alpha-Sn in Fd-3m, no. 227, under 3 GPa pressure / optB88-vdW / DOS near E$_{F}$ (about ±0.2 eV): 0.056 states/eV per atom
LaRu2As2 in I4/mmm / PBE / DOS near E$_{F}$ (about ±0.2 eV): 0.530 states/eV per atom